Calculated properties

Co₂Zr₈N (C2/m), -2.4% uniaxial deformation along [010] by r²SCAN => atomic volume 18.7 Å3/atom
AgCo4Ni3 (P3m1), -1.5% biaxial strain in the (0001) plane by MACE-MPA-0 (machine-learned potential) => atomic volume 11.6 Å3/atom
Pd₈Zr (I4/mmm), P = 2 GPa by EAM (force field) => atomic volume 15.5 Å3/atom
Hf3P4 (C2/m) by SOGGA11 => atomic volume 21.1 Å3/atom